{"formula": "MnPt5", "sg": "Cmmm", "xc": "DFT-LDA", "magnetic moment [μB/atom]": 0.72}
{"formula": "ZrTa2Fe3", "sg": "P4/mmm", "case": "biaxially strained by +2.4% in the (001) plane", "xc": "SCAN", "magnetic moment [μB/atom]": 0.39}
{"formula": "bixbyite nickel(III) oxide", "xc": "DFT-LDA", "magnetic moment [μB/atom]": 0.00}
{"formula": "VCo4Ga3", "sg": "I4/mmm", "xc": "GGA-PBEsol", "magnetic moment [μB/atom]": 0.28}
{"formula": "triiron silicide (Fe3Si)", "sg": "Fm-3m", "case": "under uniaxial strain of -4.5% in the [111] direction", "xc": "MN15-L", "magnetic moment [μB/atom]": 1.73, "experiment": "unstrained Fe3Si (D0_3 (AlFe3 type), Fm-3m): saturation moment per atom = 1.21 μB (6.5 K)"}
{"formula": "PbNiC2O6", "sg": "R-3m", "case": "at 7.5 GPa", "xc": "LAK", "magnetic moment [μB/atom]": 0.20}
{"formula": "Cr3Rh7", "sg": "C2/m", "xc": "r²SCAN", "remark": "not the ground state", "magnetic moment [μB/atom]": 0.60}
{"formula": "ZrMnO4", "sg": "P21/c", "xc": "LAK", "magnetic moment [μB/atom]": 0.00}